rhombohedral TlGaPAs [R3m, no. 160] was studied in PET-MAD-S 1.6 (machine-learned potential), where its bulk modulus B equals 60 GPa. HfW [P21/m] was studied in HSE06, where its calculated band gap equals 0.00 eV. monoclinic Zn3In3AsP2Te3 [Cm, no. 8] was studied in MACE-MPA-0+D3(BJ) (machine-learned potential), where its transverse elastic wave velocity in the polycrystal equals 2.031 km/s and its Debye temperature from elastic constants equals 225.0 K. tetragonal CsZn4Bi3 [P4/mmm, no. 123] was studied in TASK, where its N(E) within ~0.2 eV of EF equals 0.094 states/eV per atom.